bare W(110) slab, reaction Mo(CO)6 → Mo(CO)5* + CO* at a full inhibitor layer of acetylacetone (enol) (bound by Hacac → C5H7O2* + ½ H2; 2.7 per nm²), less one molecule per cell,, 1.48 nm² cell, gas at 10 Pa by transition-state theory on rev-vdW-DF2//r2SCAN+rVV10 (remark: not checked against measurements; the product can fall back, so it assumes a further step that takes 1 s; with estimated vibrations) -> log10 of the net turnover frequency in s⁻¹ at 150 °C, neglecting competing reactions -5.8, log10 of the net turnover frequency in s⁻¹ at 250 °C, neglecting competing reactions -4.7, log10 of the net turnover frequency in s⁻¹ at 350 °C, neglecting competing reactions -4.0
elementary step AlH(CH$_3$)$_2$* → AlH(CH$_3$)* + CH$_3$* on NiAl(110) with mixed Al/Ni termination by harmonic transition-state theory on rev-vdW-DF2 (remark: this method missed its lab check on barriers) -> log₁₀ of the forward rate constant k$_f$ (s⁻¹) at 200 °C 8.0, log₁₀ of the forward rate constant k$_f$ (s⁻¹) at 300 °C 8.7, log₁₀ of the forward rate constant k$_f$ (s⁻¹) at 400 °C 9.2, log10 of the site-normalized backward rate constant in s⁻¹ at unit coverages, 300 °C 11.6, log10 γ at 300 °C, γ = reaction probability per gas-surface collision 0.0